Simulation summary

crystal	space group	case	theory	remark	result
Al(CH3)3 adsorbed on Al-terminated RuAl(100) precovered with 1.9 tmm per nm²	-	1.07 nm² cell, tmm: trimethylenemethane	r2SCAN+rVV10//rev-vdW-DF2	the same calculation in rev-vdW-DF2 missed its lab check on clean surfaces	adsorption energy (negative if bound) -1.76 eV; change in adsorption energy from the clean surface (positive if weaker) -0.05 eV
θ-TaN	P-6m2	Ir on Ta's site	RPBE	not checked against measurements	relaxation volume 1.5 Å³; slope of the formation energy with tensile biaxial strain in the (001) plane -45 meV/%; slope of the formation energy with tensile strain under uniaxial stress along [100] -16 meV/%
germanium	-	Sb in an interstitial position, lowest-energy state along the hop path	HSE	a rival form or path lies close; the same calculation in r2SCAN missed its lab check	lowest principal value of the elastic dipole (positive if it expands the crystal) (charge +1, Fermi level at the valence band top) 13.4 eV; middle principal value of the elastic dipole (positive if it expands the crystal) (charge +1, Fermi level at the valence band top) 14.9 eV; highest principal value of the elastic dipole (positive if it expands the crystal) (charge +1, Fermi level at the valence band top) 18.6 eV
amorphous HfO₂ surface with OH at an areal density of 6.7 nm⁻²	-	F atom (bonded to C, and to Hf of the surface) of intact adsorbed hexafluoroacetylacetone (enol), coverage = 0.84/nm2	HSE06 ΔSCF on r2SCAN+rVV10 geometries	its lab check passed, but had no case like this; one small patch, and a learned potential made the glass; at best metastable, as a reacted form is lower; a bond of the surface opens	core-level F 1s binding energy (from the vacuum level of the adsorbate-free surface, calibrated to one measured line) 693.26 eV